DFT results

TiCu2Al [Fm-3m], Re substituting for Cu, 1 in 16 by DFT (PBEsol) -> mean density of states in a window of roughly ±0.4 eV centred on E_F 0.434 states/eV per atom
Rh5CuAl6 [Immm, #71] by r2SCAN meta-GGA -> mean density of states in a window of roughly ±0.4 eV centred on E_F 0.325 states/eV per atom
L1₁-ordered PtCu, Cd_Pt, 25% Cd substitution by DFT (PBEsol) -> mean density of states in a window of roughly ±0.4 eV centred on E_F 0.498 states/eV per atom
Fe3IrSi4 [R3], neutral Si vacancy (next to 5 Fe, 2 Ir and 6 Si), 32-atom cell by r2SCAN meta-GGA -> mean density of states in a window of roughly ±0.4 eV centred on E_F 0.545 states/eV per atom, spin polarisation near the Fermi level -56.37 %, net μ_spin per cell 16.25 μ_B, largest on-site spin moment 2.029 μ_B